Computed values

Compound	System	Theory	Remark	Smallest pseudocubic lattice constant [Å]	Median of the three pseudocubic lattice parameters [Å]	Longest pseudocubic lattice constant [Å]
vacancy-compensated Mg-doped Hf0.5Zr0.5O2 in the antipolar Pbca structure, 3.12% Mg on cation sites, 1.56% V_O on O sites	lattice-matched to the polar phase's (001) plane under +3% biaxial strain, own minimum-energy orientation, cation disorder from a single Zr16Hf15MgO63 SQS	LDA	not checked against measurements	4.847	5.145	5.343
Al-Mo co-doped m-HfO2 (P21/c), 6.25 cat% Al and 3.12 cat% Mo	no applied stress, one SQS realization with cell contents Hf29Al2MoO64	r2SCAN+rVV10	not checked against measurements	5.071	5.128	5.281